Computed values

| crystal | symmetry | case | theory | V/N [Å³/atom] |
|---|---|---|---|---|
| Mg2Sc2Cu3 | R-3m | - | r2SCAN meta-GGA | 17.7 |
| Cd6SSeTe4 | #156 | - | DFT-LDA | 24.6 |
| SnSi5 | #119 | -1.5% axial strain in the [001] direction | GFN1-xTB (tight binding) | 23.3 |
| HgIn2SnI4 | #12 | - | HSE06 hybrid DFT | 40.2 |